DFT results

Formula & Symmetry & System & Functional & Remark & Result \\
\hline
reaction cod* → cyclo[CCH2CH2CHCHCH2CH2CH]* + H* on Rh(211) & - & cod: 1,5-cyclooctadiene & harmonic transition-state theory on optB88-vdW//rev-vdW-DF2 & the same calculation in rev-vdW-DF2 missed its lab check on barriers & log10(k_f/s⁻¹) at 200 °C 8.0; log10(k_f/s⁻¹) at 300 °C 8.8; log10(k_f/s⁻¹) at 400 °C 9.4; log10 of the reverse rate constant in s⁻¹ at 300 °C, per site at unit coverages 6.9; log₁₀ of the surface reaction probability per collision from the gas phase at 300 °C 0.0 \\
non-crystalline HfF4 & - & ligand transfer F* + Hhfac → hfac* + HF, which hands hfac to a top Hf atom (originally bonded to 6 F), 1.39 nm² cell & HSE06-D3(BJ)//r2SCAN+rVV10 & not checked against measurements; one site of one small amorphous model; the product has a lower form & reaction energy from the separated reactants to the separated products 0.59 eV; energy to desorb the gaseous product 0.41 eV \\
reaction Ta((CH3)3CN)(N(CH3)2)* → Ta((CH3)3CN)* + N(CH3)2* on Al-terminated Al3Ta(110) & - & - & rev-vdW-DF2 & this method missed its lab check; an earlier saddle may be higher & activation energy from the adsorbed reactant 1.13 eV \\
coherent epitaxial W layer on clean TiN(100) & - & - & RPBE & the same calculation in r2SCAN+rVV10 missed its lab check on wetting & ΔE per atom for adding monolayer 1 from unstrained bulk metal (< 0 for wetting) 2.07 eV; energy change per atom on transferring metal from its unstrained bulk to monolayer 2 0.04 eV; energy change per atom on transferring metal from its unstrained bulk to monolayer 3 0.39 eV; Δγ = (E_ML/sub − E_sub − N E_bulk)/A 3.72 J/m^2; first-layer binding energy per atom with respect to isolated gas-phase atoms (positive if bound) 5.58 eV \\
4H-SiC & #186 & silicon vacancy adjacent to selenium at the silicon position (V_Si–Se_Si), in the lowest form on its migration path & DFT-HSE06 & a rival form or path lies close; the supercell may bias an open shell's anisotropy; not checked against measurements & P_min (q = +1, E_F at VBM), lowest principal value of the elastic dipole tensor P_ij (P > 0 for expansion) -26.1 eV; intermediate principal value of the elastic dipole tensor (positive = expansive) for charge state +1, Fermi level at the VBM -3.8 eV; maximum eigenvalue of the elastic dipole tensor P_ij for q = +1 and E_F = E_VBM (positive = expansive) 4.7 eV \\
amorphous In2O3 (a-In2O3) & - & O atom (bonded to 4 In; 3.89 Å from the defect) at an O vacancy (charge +2; the missing O was bonded to 3 In; nearest metals In at 2.5 Å, In at 2.7 Å, In at 2.8 Å, In at 2.9 Å and In at 3.6 Å) & LAK on r2SCAN geometries & such values missed their lab check; a learned potential made the glass; the sign means little, as η is near 1 & ¹⁷O QCC (C_Q) -1.58 MHz \\
low-density a-InGaZnO4 (ρ = 4.75 g/cm³) & - & Ga atom (bonded to 4 O; 3.98 Å from the defect) at an O vacancy (charge +2; the missing O was bonded to 1 In, 1 Ga and 1 Zn; nearest metals In at 2.3 Å, Zn at 2.4 Å, Ga at 2.7 Å, Zn at 2.9 Å and Zn at 3.5 Å) & HSE06 on r2SCAN geometries & such values missed their lab check; a learned potential made the glass; includes a lasting rearrangement of the glass & nuclear quadrupole coupling constant C_Q of ⁷¹Ga -18.3 MHz \\
hydrolytic cleavage of the hafnium–oxygen bond of the HfO2 model compound Hf(OH)2F-OHf(OH)3 by H3O⁺ in aqueous acid & - & 3 further explicit waters, etchant at 1 mol/L, hydrolysis & ωB97M-V/SMD//B3LYP-D4 & this method missed its lab check; includes the metal's uptake of water; the metal may hold too few waters; forms with a further bridge, which can be much lower, were left out & G_rel of the reactant complex (RC) at 25 °C, with the infinitely separated reactants set to zero -145.9 kJ/mol; ΔG_TS relative to the free reactants for Hf–O bond scission at 25 °C -79.8 kJ/mol; Gibbs free energy change from the separated reactants to the product complex at 25 °C -98.1 kJ/mol \\
gas-phase dissociation SbH2(NEtMe)⁺ → SbH(NEtMe)⁺ + H & - & - & ωB97M-V//ωB97X-D3(BJ) & not checked against measurements; the ion is at best metastable & 0 K dissociation energy 1.83 eV \\
[Al(C2O4)(H2O)4]+ (solvent: water) & - & octahedral, singlet, ligand bound by 2 carboxyl O; ligand, in any protonation state: oxalate & ωB97M-V/SMD//B3LYP-D4 with no outer waters & - & IAO net charge q(Al) 1.54 e; intrinsic atomic orbital charge on the oxalate ligand -1.43 e; mean q_IAO per H₂O ligand 0.22 e; maximum hydrogen IAO charge 0.460 e \\
B2 RuGa & #221 & r2SCAN structure & HSE06 + Boltzmann transport with a constant relaxation time & the same calculation in r2SCAN missed its lab check on Hall coefficients for a constant mean free path & low-field Hall coefficient R_0 at T = 295 K 1.45 ×10⁻¹⁰ m³/C \\
amorphous Al2O3 on amorphous In3GaZn2O8 & - & O atom (bonded to 1 Ga at 1.86 Å, 1 Zn at 1.98 Å and 1 In at 2.12 Å; 1.1 Å into the amorphous In3GaZn2O8 from the interface) in a stack & r2SCAN ΔSCF on HSE06 geometries & atoms' shifts narrowly missed their lab check; one small model of the interface & ΔBE(O 1s) vs. the amorphous In3GaZn2O8 interior mean 0.12 eV \\
the reaction NbBr2* → NbBr* + Br* on Si-terminated NbSi2(10-12) & - & - & RPBE//rev-vdW-DF2 & the surface itself rearranges; the top lies below the separated reactants or products & activation energy from the adsorbed reactant -0.09 eV \\
amorphous indium gallium zinc oxide with an atomic ratio of In:Ga:Zn = 4:1:1 & - & O atom (bonded to 2 In, 1 Ga and 1 Zn at 2.12 to 2.20 Å), defect-free, quenched sample 2 & DFT-r2SCAN & such values missed their lab check; a learned potential made the glass; the sign means little, as η is near 1 & ¹⁷O QCC (C_Q) 1.67 MHz; η_Q 0.95 \\
cyclo[C(CC)CCH(O)CHCHCH]* + * → cyclo[C(CC)CCH(O)CCHCH]* + H* over Mo(111) & - & - & rev-vdW-DF2 & not checked against measurements & ΔE_rxn (species adsorbed separately) 0.37 eV \\
asymmetric 52.2° Σ75 CSL boundary (3 -4 0)/(2 -11 10) decorated with nitrogen in NiAl (structure type CsCl) & - & lowest arrangement found, 3.25 solute atoms per nm² & DFT-PBEsol & not checked against measurements; may depend on the cell's size & mean energy change per solute atom on segregation from its lowest-energy site in bulk NiAl (negative if trapped) -1.59 eV \\
a-Al2O3 with F coverage of 7.2 nm⁻² & - & N atom (bonded to 2 H and C, and to Al of the surface) of intact adsorbed aniline, coverage 0.90 per nm² & r2SCAN+rVV10 & one small patch, and a learned potential made the glass; the surface is metastable, as it has a lower form; a bond of the surface opens & N–H bond length 1.02 Å; N–C bond length 1.45 Å; nitrogen–aluminum bond distance to the surface 2.03 Å; height above the topmost non-hydrogen atom of the adsorbate-free surface 0.2 Å \\
the aqueous cleavage of the In-N bond of In(OH)F(H2O)-NHIn(OH)2(H2O) (a cluster model of InN) by HF2⁻ & - & 3 further explicit waters, etchant at 1 mol/L, a path on which the metal first binds the new group & r2SCAN-D4/SMD//B3LYP-D4 & this method missed its lab check; includes the metal's uptake of water; the metal may hold too few waters; forms with a further bridge, which can be much lower, were left out & Gibbs free energy change from the separated reactants to the product complex at 25 °C -68.1 kJ/mol \\
Pt & Fm-3m & free-standing 0.39 nm thick (100) film, 2 atomic layers, 300 K, current along [011] & RPBE on rescaled PBEsol geometries & not checked against measurements & Sharvin conductance per width G_Sh/W at a Fermi-level offset of -0.2 eV 6.31 G₀/nm; Sharvin conductance per width G_Sh/W at a Fermi-level offset of -0.1 eV 6.45 G₀/nm; Sharvin conductance per width G_Sh/W at a Fermi-level offset of +0.1 eV 8.66 G₀/nm; Sharvin conductance per width G_Sh/W at a Fermi-level offset of +0.2 eV 7.81 G₀/nm \\
AsH3 adsorbed on α-cristobalite SiO2(101) with 4.9 Si-CH3 per nm² & - & coverage 0.61 per nm², intact & r2SCAN+rVV10 & - & net Bader charge of the adsorbate 0.01 e; vacuum-level change caused by the adsorbate 0.07 eV \\
gas-phase reaction BiBr3 + H2O → BiBr2(OH) + HBr & - & - & ωB97M(2)//ωB97M-V & not checked against measurements; the saddle lies below the separated products; the barrier from the reactants' complex may be much higher & ΔH‡ (298 K), one step, relative to separated reactants 55.0 kJ/mol \\
single W adatom on clean TiN(100) & - & - & RPBE & the same calculation in r2SCAN+rVV10 missed its lab check on metal adatoms; the program warned about an electronic state & adsorption energy relative to the free atom (negative = bound) -2.797 eV \\
the gas-phase reaction SiCl3(CH2CH2CH3) + SiF(OSiH3)3 → SiFCl2(CH2CH2CH3) + SiCl(OSiH3)3 & - & second reactant: a molecular model of a fluoride; surface modeled: silica & ωB97M-V//ωB97X-D3(BJ) & not checked against measurements & ΔH‡ (298 K, singlet path, vs. separated reactants) 154.0 kJ/mol \\
the aqueous conversion of [In(C6H8N3O2)(H2O)3]²⁺ (octahedral, singlet, ligand bound by 1 amine N, 1 carboxyl O and 1 ring N, protonated at ring N) to [In(C6H10N3O2)(OH)2(H2O)3]²⁺ (octahedral, singlet, ligand bound by 1 carboxyl O, protonated at amine N and ring N ×2) & - & balanced by liquid water; ligand, in any protonation state: L-histidinate & ωB97M-V/SMD//B3LYP-D4 with no outer waters & not checked against measurements & standard Gibbs energy change (ΔG°, 25 °C) 27.4 kJ/mol \\